{"compound": "an isolated pair of neutral Ni and I atoms", "system": "lowest electronic state found, spin-unrestricted", "method": "scalar-relativistic Hartree-Fock", "remark": "unlike r2SCAN's", "Nα − Nβ at R = 0.3 Å": 1, "Nα − Nβ at R = 0.35 Å": 3, "Nα − Nβ at R = 2 Å": 3, "Nα − Nβ at R = 2.2 Å": 3}
{"compound": "two-atom system of uncharged Ar and Y in free space", "system": "lowest electronic state found, unrestricted calculation", "method": "scalar-relativistic r2SCAN", "remark": "spin-contaminated, so the true ground state's may differ", "Nα − Nβ at R = 2.2 Å": 1, "Nα − Nβ at R = 2.4 Å": 1, "Nα − Nβ at R = 2.6 Å": 1, "Nα − Nβ at R = 2.8 Å": 1, "Nα − Nβ at R = 3 Å": 1, "Nα − Nβ at R = 3.25 Å": 1}